DFT results

crystal, symmetry, case, functional, remark, E_surf [J/m²]
ZrMgN2(101) slab, I41/amd, 12.0-Å-thick slab, DFT-LDA, -, 1.80
NiAs-type SnIr(110) slab, P63/mmc, 10.4-Å-thick slab, WC, doubtful: it includes the strain energy of another functional's geometry, 1.34
rock-salt ScSe(110) slab, Fm-3m, 3.8-Å-thick slab, PET-MAD-S 1.6 (machine-learned potential), -, 0.88
Zn4Au3Mg(010) slab, C2/m, 7.3-Å-thick slab, r2SCAN meta-GGA, -, 1.10
Sn2NiCu2Au(100) slab, C2/m, 13.0-Å-thick slab, vdW-DF2, doubtful: it includes the strain energy of another functional's geometry, 0.32
Tl3Cd2I7, Pbam, "(010) surface, 22.1 Å film", r2SCAN meta-GGA, doubtful: it includes the strain energy of another functional's geometry, 0.10
CdMgS2(010) slab, Pmmn, 10.6-Å-thick slab, MS2, doubtful: it includes the strain energy of another functional's geometry, 0.42
SnNiSb(110) slab, Pmn21, 8.7-Å-thick slab, r2SCAN meta-GGA, -, 0.75
Hf4SnGe, P4/mcc, "(101) surface, 4.2 Å film", GGA-PBEsol, -, 1.85
BiCuSr(11-20) slab, P63/mmc, 9.2-Å-thick slab, DFT-LDA, doubtful: it includes the strain energy of another functional's geometry, 0.81
Sn4PdIr2(10-11) slab, R-3m, 7.2-Å-thick slab, r²SCAN+D3(BJ)-ATM, doubtful: it includes the strain energy of another functional's geometry, 1.11
GaNbZr(100) slab, I4/mmm, 5.7-Å-thick slab, r2SCAN meta-GGA, -, 2.30